Calculated properties

a single Hf adatom at an A step (with a square microfacet) of Pt(111); transition-state theory on r²SCAN+rVV10 with PBEsol's prefactor (remark: this method missed its lab check on barriers; the adatom is metastable, as it's lower once it enters or rearranges the surface; the slab's magnetism may be an artefact; only a scale, as the barrier is under 3 kT); terrace site-to-site jump frequency per path at 400 °C 2e+11 s⁻¹
bare monoclinic WO3(001), etch step F2(g) → F (on 1 O) + F (on 1 W) (F2 breaking its F-F bond), 1.08 nm² cell; r²SCAN+rVV10; Bader charge of the reacting W atom at the transition state 3.17 e; Bader charge of the reacting O atom at the transition state -0.69 e
the gas-phase protolysis Ir(cod)Cp + HCOOH → Ir(HCOO)(cod) + CpH, cod: 1,5-cyclooctadiene; ωB97M-V//ωB97X-D3(BJ) (remark: this method missed its lab check on activation energies; part of the path wasn't followed, so the barrier may be higher); 298 K activation enthalpy for the singlet channel measured from the separated-reactant asymptote 107.2 kJ/mol
baddeleyite-type HfO2, carbon–silicon defect pair (C_{O}–Si_{Hf}), on O bonded to 4 Hf at 2.20 Å on average, magnetization 0 μB per cell at charge +2 and 1 μB per cell at charge +1, not the lowest-energy form at charge +2; DD-r²SCAN (remark: it has rearranged away from the named sites; one charge is never the lowest (negative U); the host also self-traps holes; such values missed their lab check); PL FWHM (0 K, hole capture, initial charge +1) 0.55 eV
amorphous In-Ga-Zn oxide (In:Ga:Zn = 1:4:1), In atom (bonded to 5 O at 2.01 to 2.46 Å), defect-free, quenched sample 5; LAK on r²SCAN geometries (remark: such values missed their lab check, which had only other elements; a learned potential made the glass); ¹¹⁵In quadrupolar coupling constant C_Q 387 MHz
third transition state in the aqueous cleavage of the Hf-O bond of Hf(OH)3-OHf(OH)3 (a cluster model of HfO2) by oxalic acid, 3 further explicit waters, etchant at 1 mol/L, a path on which the metal first binds the new group; at this point: Hf-O breaks; ωB97M-V/SMD//B3LYP-D4; Wiberg bond index (WBI) for the Hf-O bond to the departing group 0.10; IAO charge on the central Hf atom 1.74 e; IAO charge q(O) of the leaving atom -0.81 e
amorphous Ga-Zn oxide (Ga:Zn = 2:1), O atom (bonded to 2 Ga and 1 Zn; 2.87 Å from the defect) at an O vacancy (charge +2; the missing O was bonded to 2 Ga and 1 Zn; nearest metals Zn at 2.4 Å, Ga at 2.5 Å, Ga at 2.8 Å, Ga at 2.9 Å and Zn at 3.3 Å); r2SCAN (remark: not checked against measurements; a learned potential made the glass; without the cell's charged background, about 0.2 eV higher per unit of positive charge; with the core hole its sign may differ); initial-state O 1s core-level binding energy shift relative to the O average in the defect-free film -0.23 eV; O 1s binding energy shift in the initial-state approximation, relative to the same atom without the defect -0.27 eV
rutile SnO2, tantalum–zinc defect pair (Ta_{Sn}–Zn_{Sn}), charge +1, spin 1, about C1 symmetry, nucleus: Zn with 4 O at 1.94 to 2.22 Å, part of the defect, 2.31 Å from the atom with the most spin; r²SCAN on HSE06 geometries; zinc-67 nuclear quadrupole coupling constant (NQCC) 19.9 MHz; Voronoi spin population of the atom 0.006 electrons